DFT results

According to r²SCAN+U, SrCoP2O7 (space group P21/c) has a crystal density of 3.81 g cm⁻³ and a decomposition energy (negative if stable) of -7 meV atom⁻¹. According to r²SCAN+rVV10, Tl4P2O7 (space group P-3m1, trigonal) has a crystal density of 7.80 g cm⁻³, a decomposition energy (negative if stable) of 1 meV atom⁻¹ and a crystal binding energy relative to isolated atoms of 4.62 eV per atom. Experiment gives Tl4P2O7 (monoclinic) a density of 6.786 g/cm³ (293 K). At the r²SCAN+rVV10 level, AgAlTeSe (space group Cc, monoclinic) shows a crystal density of 5.22 g cm⁻³, a decomposition energy (negative if stable) of 25 meV atom⁻¹ and a crystal binding energy relative to isolated atoms of 3.57 eV per atom. According to r²SCAN+rVV10, Bi4InSe7 (space group C2/m, monoclinic) has a crystal density of 7.38 g cm⁻³, a decomposition energy (negative if stable) of 58 meV atom⁻¹, a crystal binding energy relative to isolated atoms of 3.07 eV per atom and a DOS at the Fermi level of 0.53 per eV per atom. At the r²SCAN+rVV10 level, CsTeSe3 (space group P2_1/c, monoclinic) shows a crystal density of 4.92 g cm⁻³, a decomposition energy (negative if stable) of -19 meV atom⁻¹ and a crystal binding energy relative to isolated atoms of 2.85 eV per atom. According to r²SCAN, Sr2La8SnSi5O26 (space group P1) has a crystal density of 5.37 g cm⁻³, a decomposition energy (negative if stable) of 39 meV atom⁻¹ and a crystal binding energy relative to isolated atoms of 6.65 eV per atom. According to r²SCAN, Hf8Ti8Pd48O (space group P3m1, trigonal) (no spin) has a crystal density of 11.61 g cm⁻³, a crystal binding energy relative to isolated atoms of 5.19 eV per atom and a DOS at the Fermi level of 0.224 per eV per atom. According to r²SCAN+rVV10, Ca2Bi2Se5 (space group P-3m1, trigonal) has a crystal density of 5.94 g cm⁻³, a decomposition energy (negative if stable) of 15 meV atom⁻¹ and a crystal binding energy relative to isolated atoms of 3.83 eV per atom. According to r²SCAN, Ca7CuPt24O48 (space group Cmmm, orthorhombic) has a crystal density of 10.21 g cm⁻³, a decomposition energy (negative if stable) of -1 meV atom⁻¹ and a crystal binding energy relative to isolated atoms of 4.81 eV per atom. At the r²SCAN level, KGaTe2 (space group Fdd2, orthorhombic) shows a crystal density of 4.12 g cm⁻³ and a crystal binding energy relative to isolated atoms of 2.87 eV per atom. According to r²SCAN, V2Mo2O11 (space group R-3m) has a crystal density of 3.71 g cm⁻³, a decomposition energy (negative if stable) of 106 meV atom⁻¹ and a crystal binding energy relative to isolated atoms of 5.61 eV per atom. According to r²SCAN+rVV10, K2MoF5 (space group C2/c, monoclinic) has a crystal density of 3.28 g cm⁻³, a decomposition energy (negative if stable) of 22 meV atom⁻¹ and a crystal binding energy relative to isolated atoms of 4.42 eV per atom.